Crystal & Symmetry & Method & Result \\
\hline
β-tin & I41/amd, tetragonal & OFR2 & density of states N(E) averaged over approximately EF ± 0.4 eV 0.477 states/eV per atom \\
Ba2CuO3 & Immm, orthorhombic & r2SCAN+rVV10 & density of states N(E) averaged over approximately EF ± 0.4 eV 0.121 states/eV per atom \\
CoPdNi2 & R-3m & vdW-DF-cx & density of states N(E) averaged over approximately EF ± 0.4 eV 1.259 states/eV per atom; spin polarization near EF -60.02 %; maximum atom-resolved spin moment 1.727 μB \\
Pt2AuIn & I4/mmm, tetragonal & TM & density of states N(E) averaged over approximately EF ± 0.4 eV 0.300 states/eV per atom \\